DFT results

| Compound | Symmetry | Case | Theory | Remark | Result |
|---|---|---|---|---|---|
| monoclinic Co₄V₃TaGe₄ | Pm | - | DFT (LDA) | - | average DOS within approximately ±0.4 eV of the Fermi level 0.838 states/eV per atom |
| Mo3ReSe4Te4 | Pm | -0.5% uniaxial strain along [010] | rev-vdW-DF2 | - | average DOS within approximately ±0.4 eV of the Fermi level 0.259 states/eV per atom; elastic strain energy 0.197 meV atom⁻¹; stress along the uniaxial loading direction (positive for tension) -0.652 GPa |
| Mg2Si | Pnma | at 12 GPa | PBEsol+D3(BJ) | - | average DOS within approximately ±0.4 eV of the Fermi level 0.204 states/eV per atom |
| orthorhombic CoGe₂ | Cmce | uniaxially strained by -2% along [100] | DFT-PBEsol | - | average DOS within approximately ±0.4 eV of the Fermi level 0.436 states/eV per atom; elastic strain energy 3.540 meV atom⁻¹; stress along the uniaxial loading direction (positive for tension) -3.942 GPa |
| orthorhombic Ni₇PtCuFe₃ | Pmmm | - | DFT-PBEsol | - | average DOS within approximately ±0.4 eV of the Fermi level 0.901 states/eV per atom; DOS spin polarization near EF -60.47 %; highest spin magnetic moment among all atomic sites 2.941 μ_B |
| trigonal HfSc₂Ba₃O₉ | P3̄m1 | +1% biaxial strain parallel to (0001), zero out-of-plane strain | DFT-PBEsol | - | average DOS within approximately ±0.4 eV of the Fermi level 0.805 states/eV per atom; elastic strain energy 2.442 meV atom⁻¹; mean biaxial stress (tension positive) 3.029 GPa |
| tetragonal ReFe₃Gd₄Si₄ | I4̄2m | - | MS1 | doubtful | average DOS within approximately ±0.4 eV of the Fermi level 0.722 states/eV per atom; DOS spin polarization near EF 1.05 %; highest spin magnetic moment among all atomic sites 7.015 μ_B |
| SrCa3Hf4Sb8 | R-3m | at 6 GPa | DFT-PBEsol | - | average DOS within approximately ±0.4 eV of the Fermi level 0.249 states/eV per atom |
| monoclinic ordered Mo₀.₅W₀.₅Pt₂Si₃ | Pm | - | DFT-r2SCAN | - | average DOS within approximately ±0.4 eV of the Fermi level 0.200 states/eV per atom |
| Ru4SiGe | Pmc21 | - | BEEF-vdW | - | average DOS within approximately ±0.4 eV of the Fermi level 0.904 states/eV per atom |
| rhombohedral Co₆Nb₇ | R3̄m | uniaxially strained by +2% along [11̄00] | DFT (LDA) | - | average DOS within approximately ±0.4 eV of the Fermi level 1.106 states/eV per atom |
| cubic ordered V₃As₀.₇₅P₀.₂₅ | Fm3̄ | - | DFT-PBEsol | doubtful: the average over energy may be far from the value at the Fermi level itself, and can even change the other way | average DOS within approximately ±0.4 eV of the Fermi level 0.786 states/eV per atom |
| Fe7Si2O12 | C2/c | - | DFT-PBEsol | - | average DOS within approximately ±0.4 eV of the Fermi level 0.533 states/eV per atom; highest spin magnetic moment among all atomic sites 3.635 μ_B |
| C20H20F6O4PS12 | P-1 | at 6 GPa | vdW-DF2 | - | average DOS within approximately ±0.4 eV of the Fermi level 0.060 states/eV per atom |
| tetragonal PbCu₈Ca₄GeAs₆ | I4̄2m | - | DFT-HSE06 | - | average DOS within approximately ±0.4 eV of the Fermi level 0.218 states/eV per atom |
| triclinic ordered HgGe₀.₅Si₀.₅As₂ | P1 | - | DFT-r2SCAN | - | average DOS within approximately ±0.4 eV of the Fermi level 0.201 states/eV per atom |